Calculated properties

## Ga3Al2As4Sb in Cm, Ge substituting for Ga (site 3 of 3), 1 in 9
PET-OMAD-S (machine-learned potential) results
substitution energy E<sub>sub</sub>: 0.9 eV

## ordered In<sub>0.8</sub>Al<sub>0.2</sub>P (11-20) in R3m, #160, thickness t = 8.2 Å
LDA results
remark: doubtful: it includes the strain energy of another functional's geometry
surface energy: 0.8 J/m²

## ordered In<sub>0.5</sub>Al<sub>0.5</sub>GaO<sub>3</sub> in R3, #146
PBE results
E<sub>f</sub>: -2.0 eV/atom

## FeB-type HfSi (1 0 0), thickness t = 10.3 Å
PBE results
E<sub>vac</sub> − E<sub>F</sub>: 2.8 eV

## ZB InP
PBE+D3 results
longitudinal sound velocity v<sub>l</sub> (polycrystalline): 4.685 km s⁻¹
polycrystalline transverse sound velocity: 2.555 km s⁻¹
θ<sub>D</sub> from elastic constants: 285.0 K
experiment: longitudinal speed of sound = 5.13 km/s, transverse speed of sound = 3.1 km/s, Debye temperature = 412 K (sphalerite, 140 K, calorimetric, from heat capacity at the stated temperature)

## ordered NiGe<sub>0.5</sub>Si<sub>0.5</sub> (1 0 0) in Pmn2<sub>1</sub>, #31, thickness t = 8.4 Å
PET-OMat-S (machine-learned potential) results
surface energy: 1.5 J/m²

## In4PAsSb2 in Cm, under +3% of biaxial strain in the (001) plane (on the ordered crystal's own axes)
PBEsol results
lattice parameter a: 15.15 Å
lattice parameter b: 4.552 Å
lattice parameter c: 7.483 Å

## CoMnF<sub>4</sub> in Cmm2, #35, substitutional Cl on the F site (Cl<sub>F</sub>) (next to 2 Co and 1 Mn), sublattice concentration 1/16
PBE results
net spin magnetization integrated over the cell: 0.000 Bohr magnetons
highest spin moment of any atom: 4.558 Bohr magnetons

## Pt3Se4S2 in R3
LDA results
E<sub>f</sub>: -0.5 eV/atom

## H<sub>4</sub>PF in P6<sub>3</sub>mc, #186, substitutional O on the F site (O<sub>F</sub>), sublattice concentration 1/6
LDA results
net spin magnetization integrated over the cell: 1 Bohr magnetons
highest spin moment of any atom: 0.962 Bohr magnetons

## FeB-type TiSi (1 0 0), thickness t = 9.8 Å
r2SCAN results
electronic DOS in a window of about ±0.2 eV centered on the Fermi energy: 0.493 states/eV per atom

## CsCl-type LaZn in Pm-3m, (110) surface, 13.3 Å film
PBE results
electronic DOS in a window of about ±0.2 eV centered on the Fermi energy: 1.019 states/eV per atom

## Al<sub>3</sub>PSb<sub>2</sub> (1 0 0) in Imm2, #44, thickness t = 8.4 Å
HSE06@PBE results
calculated energy gap: 1.5 eV

## ordered Sn<sub>0.5</sub>Si<sub>0.5</sub>O<sub>2</sub> (1 0 0) in Pmn2<sub>1</sub>, #31, thickness t = 7.5 Å
PBE results
remark: doubtful: the cell's symmetry or starting geometry may have kept it from a lower structure
conduction band minimum below the vacuum level: 6.0 eV

## ZnCd<sub>6</sub>S<sub>7</sub> in R3, #146, neutral vacancy on the Cd sublattice (V<sub>Cd</sub>) (site 2 of 2), 28-site supercell, all Δμ = 0 relative to the elemental phases
r²SCAN+rVV10 results
remark: doubtful: it includes the strain energy of another functional's geometry
formation enthalpy: 4.4 eV

## CrB-type CaSi, substitutional Ga on the Si site (Ga<sub>Si</sub>), with 6.25% gallium
PBEsol results
lattice parameter a: 4.479 Å
lattice parameter b: 10.67 Å
lattice parameter c: 3.891 Å
⟨d⟩ from the doped site to its 2 NNs: 2.502 Å
volumetric strain based on volume per atom: 0.724 %

## TaTiSi<sub>2</sub> (1 0 0) in Immm, #71, thickness t = 5.3 Å
PBEsol results
surface energy: 2.2 J/m²

## zinc blende GaAs, neutral Li interstitial (Li<sub>i</sub>), Ga-rich case, periodic cell with 32 atoms
LDA results
remark: doubtful: it includes the strain energy of another functional's geometry
formation enthalpy: 0.1 eV

## Pd<sub>3</sub>B (0 0 1) in Pnma, #62, thickness t = 4.8 Å
PBEsol results
surface energy: 1.6 J/m²

## Al<sub>2</sub>CO (11-20) in P-6m2, #187, thickness t = 3.5 Å
PBEsol results
conduction band minimum below the vacuum level: 3.4 eV

## rutile WO2 in P42/mnm, N substituting for O, 6.25% N
PBE results
electronic DOS in a window of about ±0.4 eV centered on the Fermi energy: 0.321 states/eV per atom

## HoBi in Fm-3m, (001) surface, 6.3 Å film
r2SCAN results
remark: doubtful: the cells may be in different spin or electronic states, so their differences needn't come from the stated change
surface energy: 0.8 J/m²

## LaYO3 in P2/m
PBEsol results
average distance from La to its 7 nearest neighbors: 2.467 Å

## ordered In<sub>0.5</sub>Al<sub>0.5</sub>Sb in P-4m2, #115, substitutional Ni on the Al site (Ni<sub>Al</sub>), biaxial ε<sub>∥</sub> = -2.25% on (001), doping level 1/8
MACE-MPA-0+D3(BJ) (machine-learned potential) results
substitution energy E<sub>sub</sub>: 0.4 eV